DFT results

- Ca1 Li1 Lu1 S3 [C2/m]: PBEsol static k value 16.1
- O2 Si1 [Cc], +1.6% biaxial strain in (010), no Poisson relaxation: r2SCAN static k value 3.8 [observed: unstrained O2 Si1 (amorphous, fused quartz): static permittivity = 3.9 (at 1 MHz)]
- AgZn2AlSe3S [Cm]: PBEsol (remark: doubtful) static k value 9.9
- LuSc3O6 [R3]: PBEsol static k value 19.3
- ordered Mg0.5Zn0.5Te [P-4m2], -2.25% biaxial strain in (001), no Poisson relaxation: PBEsol static k value 9.3
- Cu1 Fr1 O2 [Cmcm]: PBEsol (remark: doubtful) static k value 7.6
- F3 Fr1 K2 [P-3m1], uniaxial strain ε = +2.4% along [0001]: PBEsol static k value 8.5
- Br6 In2 Rb1 Y1 [R3], lattice parameters set to RbYIn2Cl6 values: PBEsol static k value 9.9
- K2AgSb [Cmcm], -1.5% uniaxial strain along [100]: r2SCAN static k value 10.6
- Al1 Ba1 H6 Na1 [F-43m]: PBEsol static k value 12.1
- F6 In1 La1 [Fm-3m]: r2SCAN+D4 static k value 6.0
- Cd1 F2 I2 Rb2 [I4/mmm]: PBEsol static k value 8.4
- Ga1 O6 Y3 [Cmc2_1], under 12 GPa pressure: PBEsol static k value 11.9
- Cl2 H1 K1 [R-3m]: LDA static k value 5.7
- Cs2 Lu1 S4 Sc1 [P-3m1]: r2SCAN static k value 12.9
- K5 P1 S1 [P4/mmm]: PBEsol (remark: doubtful: two programs disagree under PBEsol) static k value 15.2